DFT results

At the PBEsol level, wurtzite GaN with Mg on 12.5% of the cation sites and Zr on 12.5% of the cation sites (stress-free, one quasi-random Ga36Mg6Zr6N48 cell, single domain) (remark: the same calculation in r2SCAN+rVV10 missed its lab check) shows a piezoelectric strain coefficient d33 of 10.1 pm/V, a piezoelectric strain coefficient d31 of -4.0 pm/V, a piezoelectric strain coefficient d15 of -3.6 pm/V and a film piezoelectric modulus d33,f under substrate clamping, along c of 6.74 pm/V.
At the r2SCAN level, Hf₀.₅Zr₀.₅O₂ (Pca2₁) doped with Ti at 12.5% of the cation sublattice (stress-free, one quasi-random Hf14Zr14Ti4O64 cell, single domain, axis 1 the long one and 3 along the polarization as counted from fluorite) (remark: not checked against measurements; uncertain, as one strain is very soft; functionals disagree widely) shows a piezoelectric strain coefficient d33 of -3.4 pm/V.
At the r2SCAN level, wurtzite-type Al₀.₆₇Sc₀.₃₃N doped with zinc on 4.17% of the cation sites and oxygen on 4.17% of the anion sites (stress-free, one quasi-random Al30Sc16Zn2N46O2 cell, single domain) (remark: the same calculation in r2SCAN+rVV10 missed its lab check) shows a piezoelectric strain coefficient d33 of 26.2 pm/V, a piezoelectric strain coefficient d31 of -9.0 pm/V, a piezoelectric strain coefficient d15 of -2.2 pm/V and a film piezoelectric modulus d33,f under substrate clamping, along c of 14.26 pm/V.
At the r2SCAN level, wurtzite GaN with Er on 4.17% of the cation sites (stress-free, one quasi-random Ga46Er2N48 cell, single domain) (remark: the same calculation in r2SCAN+rVV10 missed its lab check) shows a piezoelectric strain coefficient d33 of 3.1 pm/V, a piezoelectric strain coefficient d31 of -1.6 pm/V, a piezoelectric strain coefficient d15 of -3.2 pm/V and a film piezoelectric modulus d33,f under substrate clamping, along c of 2.25 pm/V.
According to r2SCAN+rVV10, the polar Pca2₁ phase of HfO₂ with 12.5 cat.% Ga and 12.5 cat.% Nb (stress-free, one quasi-random Hf24Ga4Nb4O64 cell, single domain, axis 1 the long one and 3 along the polarization as counted from fluorite) (remark: not checked against measurements; uncertain, as one strain is very soft; functionals disagree widely) has a piezoelectric strain coefficient d33 of -2.0 pm/V.
According to HSE06, wurtzite GaN with 37.5% Mg and 12.5% W on the cation sublattice (stress-free, one quasi-random Ga24Mg18W6N48 cell, single domain) (remark: the same calculation in r2SCAN+rVV10 missed its lab check) has a piezoelectric strain coefficient d33 of 10.9 pm/V, a piezoelectric strain coefficient d31 of -3.2 pm/V, a piezoelectric strain coefficient d15 of -2.8 pm/V and a film piezoelectric modulus d33,f under substrate clamping, along c of 8.07 pm/V.
According to LDA, wurtzite AlN with Si on 12.5% of the cation sites and compensating vacancies on 4.17% of the cation sites (stress-free, one quasi-random Al40Si6N48 cell, single domain) (remark: the same calculation in r2SCAN+rVV10 missed its lab check) has a piezoelectric strain coefficient d33 of 6.3 pm/V, a piezoelectric strain coefficient d31 of -2.5 pm/V, a piezoelectric strain coefficient d15 of -3.3 pm/V and a film piezoelectric modulus d33,f under substrate clamping, along c of 4.81 pm/V.
According to HSE06, HfO₂ (Pca2₁) doped with Zr at 50% of the cation sublattice (stress-free, one quasi-random Hf16Zr16O64 cell, single domain, axis 1 the long one and 3 along the polarization as counted from fluorite) (remark: not checked against measurements) has a piezoelectric strain coefficient d33 of -1.7 pm/V, a piezoelectric strain coefficient d31 of -4.0 pm/V, a piezoelectric strain coefficient d32 of -1.9 pm/V, a piezoelectric strain coefficient d15 of -3.5 pm/V, a piezoelectric strain coefficient d24 of 6.2 pm/V and a film piezoelectric modulus d33,f under substrate clamping, along c of -3.32 pm/V.
According to r2SCAN, Hf₀.₅Zr₀.₅O₂ in the polar orthorhombic Pca2_1 structure with Al replacing 12.5% and Ce replacing 6.25% of the cations, charge-balanced by vacancies on 3.12% of the O sites (stress-free, one quasi-random Hf13Zr13Al4Ce2O62 cell, single domain, axis 1 the long one and 3 along the polarization as counted from fluorite) (remark: not checked against measurements; the polar phase is strongly distorted; uncertain, as one strain is very soft) has a piezoelectric strain coefficient d33 of -3.0 pm/V, a piezoelectric strain coefficient d31 of -5.9 pm/V, a piezoelectric strain coefficient d32 of -5.6 pm/V, a piezoelectric strain coefficient d15 of -3.7 pm/V and a piezoelectric strain coefficient d24 of 13.1 pm/V.
At the HSE06 level, ZnO (wurtzite), Mg content 50% of all cation sites, adjacent basal planes filled in turn by Mg (stress-free, Zn24Mg24O48 cell, single domain) (remark: the same calculation in r2SCAN+rVV10 missed its lab check) shows a piezoelectric strain coefficient d33 of 14.5 pm/V, a piezoelectric strain coefficient d31 of -6.2 pm/V, a piezoelectric strain coefficient d15 of -8.3 pm/V and a film piezoelectric modulus d33,f under substrate clamping, along c of 7.90 pm/V.
According to PBEsol, ZnO (wurtzite, [V_O] = 2.08% of O sites, uncompensated) (stress-free, Zn48O47 cell, single domain) (remark: not checked against measurements; may be wrong, to judge by measurements) has a piezoelectric strain coefficient d33 of 11.2 pm/V, a piezoelectric strain coefficient d31 of -5.6 pm/V, a piezoelectric strain coefficient d15 of -12.6 pm/V and a film piezoelectric modulus d33,f under substrate clamping, along c of 5.64 pm/V.
According to LDA, wurtzite GaN with 16.7% Mg and 16.7% Ge on the cation sublattice (stress-free, one quasi-random Ga32Mg8Ge8N48 cell, single domain) (remark: the same calculation in r2SCAN+rVV10 missed its lab check) has a piezoelectric strain coefficient d33 of 3.6 pm/V, a piezoelectric strain coefficient d31 of -1.8 pm/V, a piezoelectric strain coefficient d15 of -3.8 pm/V and a film piezoelectric modulus d33,f under substrate clamping, along c of 2.62 pm/V.
At the LDA level, wurtzite-structure Ga₀.₇₅Sc₀.₂₅N with 12.5% of its cation sites occupied by Y (stress-free, one quasi-random Ga30Sc12Y6N48 cell, single domain) (remark: the same calculation in r2SCAN+rVV10 missed its lab check) shows a piezoelectric strain coefficient d33 of 24.2 pm/V, a piezoelectric strain coefficient d31 of -9.1 pm/V, a piezoelectric strain coefficient d15 of -3.7 pm/V and a film piezoelectric modulus d33,f under substrate clamping, along c of 12.37 pm/V.
At the LDA level, wurtzite-structure GaN with 20.8% of its cation sites occupied by B (stress-free, one quasi-random Ga38B10N48 cell, single domain) (remark: the same calculation in r2SCAN+rVV10 missed its lab check; functionals disagree widely) shows a piezoelectric strain coefficient d33 of -1.7 pm/V and a film piezoelectric modulus d33,f under substrate clamping, along c of -1.94 pm/V.
At the LDA level, hexagonal wurtzite AlN having Ca on 6.25% of its cation sites and compensating vacancies on 2.08% of its N sites (stress-free, one quasi-random Al45Ca3N47 cell, single domain) (remark: the same calculation in r2SCAN+rVV10 missed its lab check) shows a piezoelectric strain coefficient d33 of 10.3 pm/V, a piezoelectric strain coefficient d31 of -3.1 pm/V, a piezoelectric strain coefficient d15 of -3.8 pm/V and a film piezoelectric modulus d33,f under substrate clamping, along c of 8.11 pm/V.
According to LDA, magnesium-doped Hf₀.₅Zr₀.₅O₂ in the polar Pca2_1 phase, Mg on 3.12% of cation sites with compensating V_O on 1.56% of O sites (stress-free, one quasi-random Zr16Hf15MgO63 cell, single domain, axis 1 the long one and 3 along the polarization as counted from fluorite) (remark: not checked against measurements) has a piezoelectric strain coefficient d33 of -2.6 pm/V, a piezoelectric strain coefficient d31 of -0.6 pm/V, a piezoelectric strain coefficient d32 of -2.6 pm/V, a piezoelectric strain coefficient d15 of -1.7 pm/V, a piezoelectric strain coefficient d24 of 8.9 pm/V and a film piezoelectric modulus d33,f under substrate clamping, along c of -3.73 pm/V.